{"formula": "CrCo₄Ga₃", "sg": "Pmmm, #47", "xc": "MACE-MPA-0 (machine-learned potential)", "polycrystalline shear modulus in the Voigt-Reuss-Hill approximation [GPa]": 71.08, "Young's modulus E in the Hill approximation [GPa]": 187.9, "polycrystalline Poisson's ratio ν (Hill average)": 0.322, "polycrystalline longitudinal sound velocity [km/s]": 5.610, "transverse acoustic velocity vT in polycrystalline form [km/s]": 2.876, "Debye temperature from elastic wave velocities [K]": 418.9}
{"formula": "Ba₃Ni₂O₆", "sg": "I4/mmm, #139", "xc": "MACE-MPA-0 (machine-learned potential)", "polycrystalline shear modulus in the Voigt-Reuss-Hill approximation [GPa]": 42.71, "Young's modulus E in the Hill approximation [GPa]": 110.0, "elastic modulus C11 [GPa]": 129.8, "elastic modulus C12 [GPa]": 70.47, "elastic modulus C13 [GPa]": 54.30, "elastic modulus C33 [GPa]": 158.8}
{"formula": "Mg₂Cd₄Se₄TeS", "sg": "Cm, #8", "xc": "PET-OMat-S (machine-learned potential)", "polycrystalline shear modulus in the Voigt-Reuss-Hill approximation [GPa]": 15.39, "Young's modulus E in the Hill approximation [GPa]": 41.30, "polycrystalline Poisson's ratio ν (Hill average)": 0.342, "polycrystalline longitudinal sound velocity [km/s]": 3.729, "transverse acoustic velocity vT in polycrystalline form [km/s]": 1.827, "Debye temperature from elastic wave velocities [K]": 198.3}
{"formula": "K₂HgSiTe₄", "sg": "P4₂/mcm, #132", "case": "P4̄2m ordering, 0% unlike pairs", "xc": "SevenNet-0 (machine-learned potential)", "polycrystalline shear modulus in the Voigt-Reuss-Hill approximation [GPa]": 7.50, "Young's modulus E in the Hill approximation [GPa]": 19.49, "highest Γ-point phonon frequency of the simulation cell [1/cm]": 342.2, "configurational energy (I4̄2m ordering taken as zero) [meV/atom]": 58.55, "polycrystalline Poisson's ratio ν (Hill average)": 0.299, "polycrystalline longitudinal sound velocity [km/s]": 2.280}
{"formula": "cubic NO2", "sg": "Im-3", "xc": "BEEF-vdW", "polycrystalline shear modulus in the Voigt-Reuss-Hill approximation [GPa]": 6.01, "Young's modulus E in the Hill approximation [GPa]": 15.27, "elastic modulus C11 [GPa]": 23.39, "elastic modulus C12 [GPa]": 4.90, "elastic modulus C44 [GPa]": 4.48}
{"formula": "Ti₄VGe₃", "sg": "I4/mcm, #140", "xc": "PET-OMAD-S (machine-learned potential)", "polycrystalline shear modulus in the Voigt-Reuss-Hill approximation [GPa]": 68.73, "Young's modulus E in the Hill approximation [GPa]": 177.3, "elastic modulus C11 [GPa]": 268.8, "elastic modulus C12 [GPa]": 102.5, "elastic modulus C13 [GPa]": 68.97, "elastic modulus C33 [GPa]": 252.0}
{"formula": "PbVNO₂", "sg": "P4/mmm, #123", "xc": "CHGNet 0.3.0 (machine-learned potential)", "polycrystalline shear modulus in the Voigt-Reuss-Hill approximation [GPa]": 70.96, "Young's modulus E in the Hill approximation [GPa]": 185.9, "elastic modulus C11 [GPa]": 229.3, "elastic modulus C12 [GPa]": 119.5, "elastic modulus C13 [GPa]": 103.3, "elastic modulus C33 [GPa]": 386.4}
{"formula": "Na₂Zn₂AsP", "sg": "P4̄m2, #115", "xc": "optB88-vdW", "polycrystalline shear modulus in the Voigt-Reuss-Hill approximation [GPa]": 20.98, "Young's modulus E in the Hill approximation [GPa]": 55.87, "elastic modulus C11 [GPa]": 87.49, "elastic modulus C12 [GPa]": 51.94, "elastic modulus C13 [GPa]": 29.73, "elastic modulus C33 [GPa]": 100.5}
{"formula": "Fe2CoPt3Ni2", "sg": "R3m", "xc": "PET-OMat-S (machine-learned potential)", "polycrystalline shear modulus in the Voigt-Reuss-Hill approximation [GPa]": 81.92, "Young's modulus E in the Hill approximation [GPa]": 216.5, "elastic modulus C11 [GPa]": 352.0, "elastic modulus C12 [GPa]": 149.5, "elastic modulus C13 [GPa]": 121.4, "elastic modulus C33 [GPa]": 333.7}
{"formula": "CO", "sg": "Fm-3m", "xc": "optPBE-vdW", "polycrystalline shear modulus in the Voigt-Reuss-Hill approximation [GPa]": 114.6, "Young's modulus E in the Hill approximation [GPa]": 278.4, "relative total energy (P213 phase taken as zero) [meV/atom]": 2639, "polycrystalline Poisson's ratio ν (Hill average)": 0.215, "polycrystalline longitudinal sound velocity [km/s]": 10.46, "transverse acoustic velocity vT in polycrystalline form [km/s]": 6.305}
{"formula": "CoTiCl₆", "sg": "R3̄, #148", "xc": "SevenNet-l3i5 (machine-learned potential)", "polycrystalline shear modulus in the Voigt-Reuss-Hill approximation [GPa]": 22.90, "Young's modulus E in the Hill approximation [GPa]": 48.38, "elastic modulus C11 [GPa]": 38.66, "elastic modulus C12 [GPa]": -7.32, "elastic modulus C13 [GPa]": 13.94, "elastic modulus C33 [GPa]": 68.03}
{"formula": "Zn₈S₃O₂SeTe₂", "sg": "Pmm2, #25", "xc": "SevenNet-l3i5 (machine-learned potential)", "polycrystalline shear modulus in the Voigt-Reuss-Hill approximation [GPa]": 18.13, "Young's modulus E in the Hill approximation [GPa]": 49.91, "polycrystalline Poisson's ratio ν (Hill average)": 0.376, "polycrystalline longitudinal sound velocity [km/s]": 4.283, "transverse acoustic velocity vT in polycrystalline form [km/s]": 1.909, "Debye temperature from elastic wave velocities [K]": 234.1}
{"formula": "AlSBr", "sg": "P21/m", "xc": "r2SCAN+D3(BJ)", "polycrystalline shear modulus in the Voigt-Reuss-Hill approximation [GPa]": 8.49, "Young's modulus E in the Hill approximation [GPa]": 21.49, "polycrystalline Poisson's ratio ν (Hill average)": 0.265}
{"formula": "Ti₃RuZn₂", "sg": "I4/mmm, #139", "case": "I4/mmm ordering, 67% unlike pairs", "xc": "PET-OMat-S (machine-learned potential)", "polycrystalline shear modulus in the Voigt-Reuss-Hill approximation [GPa]": 39.87, "Young's modulus E in the Hill approximation [GPa]": 109.0, "highest Γ-point phonon frequency of the simulation cell [1/cm]": 290.4, "configurational energy (P4/mmm ordering taken as zero) [meV/atom]": 45.71, "polycrystalline Poisson's ratio ν (Hill average)": 0.367, "polycrystalline longitudinal sound velocity [km/s]": 5.284}
{"formula": "LiCuGa₂Te₄", "sg": "I4̄2m, #121", "xc": "PET-OMat-S (machine-learned potential)", "polycrystalline shear modulus in the Voigt-Reuss-Hill approximation [GPa]": 18.35, "Young's modulus E in the Hill approximation [GPa]": 47.26, "elastic modulus C11 [GPa]": 53.03, "elastic modulus C12 [GPa]": 30.38, "elastic modulus C13 [GPa]": 28.34, "elastic modulus C33 [GPa]": 53.96}
{"formula": "PtPd₃Ni₄", "sg": "I4/mmm, #139", "xc": "PET-OMat-S (machine-learned potential)", "polycrystalline shear modulus in the Voigt-Reuss-Hill approximation [GPa]": 70.58, "Young's modulus E in the Hill approximation [GPa]": 187.8, "elastic modulus C11 [GPa]": 253.5, "elastic modulus C12 [GPa]": 145.6, "elastic modulus C13 [GPa]": 160.1, "elastic modulus C33 [GPa]": 225.1}
{"formula": "HfSe₂", "sg": "P6₃/mmc, #194", "xc": "optPBE-vdW", "polycrystalline shear modulus in the Voigt-Reuss-Hill approximation [GPa]": 15.65, "Young's modulus E in the Hill approximation [GPa]": 40.36, "relative total energy (Pnma phase taken as zero) [meV/atom]": -79.93, "polycrystalline Poisson's ratio ν (Hill average)": 0.290}
{"formula": "Ac₂SeTeF₂", "sg": "P3̄m1, #164", "xc": "SevenNet-l3i5 (machine-learned potential)", "polycrystalline shear modulus in the Voigt-Reuss-Hill approximation [GPa]": 26.66, "Young's modulus E in the Hill approximation [GPa]": 68.64, "elastic modulus C11 [GPa]": 94.74, "elastic modulus C12 [GPa]": 38.85, "elastic modulus C13 [GPa]": 32.28, "elastic modulus C33 [GPa]": 88.54}
{"formula": "K₂ZrPoO₆", "sg": "Fm3̄m, #225", "xc": "AM05", "polycrystalline shear modulus in the Voigt-Reuss-Hill approximation [GPa]": 91.87, "Young's modulus E in the Hill approximation [GPa]": 217.5, "elastic modulus C11 [GPa]": 293.7, "elastic modulus C12 [GPa]": 25.05, "elastic modulus C44 [GPa]": 70.94, "polycrystalline Poisson's ratio ν (Hill average)": 0.184}
{"formula": "Y₄PtTe₃", "sg": "Cmmm, #65", "xc": "SevenNet-l3i5 (machine-learned potential)", "polycrystalline shear modulus in the Voigt-Reuss-Hill approximation [GPa]": 19.93, "Young's modulus E in the Hill approximation [GPa]": 53.08, "polycrystalline Poisson's ratio ν (Hill average)": 0.332, "polycrystalline longitudinal sound velocity [km/s]": 3.464, "transverse acoustic velocity vT in polycrystalline form [km/s]": 1.739, "Debye temperature from elastic wave velocities [K]": 188.2}
{"formula": "Y₃MnFeSb₃O₁₄", "sg": "R3̄m, #166", "xc": "PET-OMat-S (machine-learned potential)", "polycrystalline shear modulus in the Voigt-Reuss-Hill approximation [GPa]": 86.32, "Young's modulus E in the Hill approximation [GPa]": 218.5, "elastic modulus C11 [GPa]": 269.0, "elastic modulus C12 [GPa]": 95.48, "elastic modulus C13 [GPa]": 105.3, "elastic modulus C33 [GPa]": 249.0}
{"formula": "AgZrPO₅", "sg": "C2/c, #15", "xc": "MACE-MPA-0 (machine-learned potential)", "polycrystalline shear modulus in the Voigt-Reuss-Hill approximation [GPa]": 28.87, "Young's modulus E in the Hill approximation [GPa]": 78.76, "polycrystalline Poisson's ratio ν (Hill average)": 0.364, "polycrystalline longitudinal sound velocity [km/s]": 5.418, "transverse acoustic velocity vT in polycrystalline form [km/s]": 2.505, "Debye temperature from elastic wave velocities [K]": 348.7}
{"formula": "Au₃Ge", "sg": "Imm2, #44", "xc": "PET-OMat-S (machine-learned potential)", "polycrystalline shear modulus in the Voigt-Reuss-Hill approximation [GPa]": 12.56, "Young's modulus E in the Hill approximation [GPa]": 35.84, "relative total energy (Pmmn phase taken as zero) [meV/atom]": 2.55, "polycrystalline Poisson's ratio ν (Hill average)": 0.426, "polycrystalline longitudinal sound velocity [km/s]": 2.571, "transverse acoustic velocity vT in polycrystalline form [km/s]": 0.922}
{"formula": "RuGe₄", "sg": "P3₁21, #152", "xc": "PBEsol", "polycrystalline shear modulus in the Voigt-Reuss-Hill approximation [GPa]": 40.53, "Young's modulus E in the Hill approximation [GPa]": 108.6, "elastic modulus C11 [GPa]": 146.9, "elastic modulus C12 [GPa]": 92.67, "elastic modulus C13 [GPa]": 84.62, "elastic modulus C33 [GPa]": 209.5}
{"formula": "CdInAlSe4", "sg": "I-4", "xc": "SevenNet-0 (machine-learned potential)", "polycrystalline shear modulus in the Voigt-Reuss-Hill approximation [GPa]": 13.52, "Young's modulus E in the Hill approximation [GPa]": 34.19, "elastic modulus C11 [GPa]": 34.26, "elastic modulus C12 [GPa]": 15.78, "elastic modulus C13 [GPa]": 19.97, "elastic modulus C33 [GPa]": 39.68}
{"formula": "BaSbH", "sg": "P1", "xc": "PBEsol", "polycrystalline shear modulus in the Voigt-Reuss-Hill approximation [GPa]": 16.19, "Young's modulus E in the Hill approximation [GPa]": 41.33, "polycrystalline Poisson's ratio ν (Hill average)": 0.276, "polycrystalline longitudinal sound velocity [km/s]": 3.177, "transverse acoustic velocity vT in polycrystalline form [km/s]": 1.766}
{"formula": "RbMgCuTe₂", "sg": "I4̄m2, #119", "xc": "AM05", "polycrystalline shear modulus in the Voigt-Reuss-Hill approximation [GPa]": 11.53, "Young's modulus E in the Hill approximation [GPa]": 29.47, "elastic modulus C11 [GPa]": 55.91, "elastic modulus C12 [GPa]": 6.75, "elastic modulus C13 [GPa]": 11.19}
{"formula": "Hf₅Fe", "sg": "C2/m, #12", "xc": "SevenNet-l3i5 (machine-learned potential)", "polycrystalline shear modulus in the Voigt-Reuss-Hill approximation [GPa]": 25.20, "Young's modulus E in the Hill approximation [GPa]": 70.26, "polycrystalline Poisson's ratio ν (Hill average)": 0.394, "polycrystalline longitudinal sound velocity [km/s]": 3.341, "transverse acoustic velocity vT in polycrystalline form [km/s]": 1.397, "Debye temperature from elastic wave velocities [K]": 172.4}
{"formula": "In₄AlSb₅", "sg": "Cm, #8", "xc": "PET-OMat-S (machine-learned potential)", "polycrystalline shear modulus in the Voigt-Reuss-Hill approximation [GPa]": 19.08, "Young's modulus E in the Hill approximation [GPa]": 49.39, "polycrystalline Poisson's ratio ν (Hill average)": 0.294, "Vickers hardness HV from an empirical formula [GPa]": 2.881, "polycrystalline longitudinal sound velocity [km/s]": 3.557, "transverse acoustic velocity vT in polycrystalline form [km/s]": 1.921}
{"formula": "NiAgB2F8", "sg": "P-3m1", "xc": "SevenNet-l3i5 (machine-learned potential)", "polycrystalline shear modulus in the Voigt-Reuss-Hill approximation [GPa]": 11.50, "Young's modulus E in the Hill approximation [GPa]": 27.90, "elastic modulus C11 [GPa]": 51.12, "elastic modulus C12 [GPa]": 18.54, "elastic modulus C13 [GPa]": 8.26, "elastic modulus C33 [GPa]": 12.52}
{"formula": "Ca₂FeN₂", "sg": "C2/m, #12", "xc": "PET-OMat-S (machine-learned potential)", "remark": "not the ground state", "polycrystalline shear modulus in the Voigt-Reuss-Hill approximation [GPa]": 37.40, "Young's modulus E in the Hill approximation [GPa]": 95.47, "polycrystalline Poisson's ratio ν (Hill average)": 0.277, "polycrystalline longitudinal sound velocity [km/s]": 5.852, "transverse acoustic velocity vT in polycrystalline form [km/s]": 3.252, "Debye temperature from elastic wave velocities [K]": 433.4}
{"formula": "SrAg₂Sn₃", "sg": "P6/mmm, #191", "xc": "PET-OMat-S (machine-learned potential)", "polycrystalline shear modulus in the Voigt-Reuss-Hill approximation [GPa]": 14.61, "Young's modulus E in the Hill approximation [GPa]": 39.72, "elastic modulus C11 [GPa]": 64.90, "elastic modulus C12 [GPa]": 37.28, "elastic modulus C13 [GPa]": 28.20, "elastic modulus C33 [GPa]": 113.2}